DFT results

| compound | symmetry | system | method | remark | result |
|---|---|---|---|---|---|
| tetragonal Cs₂YInI₆ | P4/mmm | - | r²SCAN | - | volume per atom 50.3 Å^3/atom |
| orthorhombic GdY₃Cu₂O₈ | Amm2 | under uniaxial strain of -2% in the [010] direction | CHGNet 0.3.0 (machine-learned potential) | - | strain energy per atom 4.174 meV per atom; uniaxial stress (+ tensile, − compressive) -5.190 GPa |
| monoclinic ZrSnSSe₃ | Cm | ε_biax = -0.8% in the (100) plane | r2SCAN+D3(BJ) | - | lattice parameter along the a axis 13.98 Å; b-axis lattice constant 3.731 Å; unit-cell edge length c 6.541 Å; calculated density 5.248 g/cc; average nearest-neighbor distance 2.614 Å; shortest Sn–X distance (X in the first shell) 2.610 Å |
| tetragonal Ta₂MnCuPt₁₂ | I4/mmm | ε_biax = -1% in the (001) plane | r²SCAN | - | net magnetization 0.30 μB per atom |
| monoclinic Na₅BiO₅ | C2/m | - | r²SCAN | doubtful | harmonic average of the effective mass of holes over crystal directions 3.903 mₑ |
| tetragonal CoRu₃Cu₄ | P4mm | - | PBEsol+SOC | - | computed E_g 0.00 eV |
| trigonal RuIr | P-3m1 | - | vdW-DF | - | computed E_g 0.00 eV |
| ordered PbSe₀.₅Te₀.₅ | - | free-standing 2D crystal, with the lattice vectors of Sn₂SeTe | LDA | doubtful | ionization potential (IP) 4.29 eV |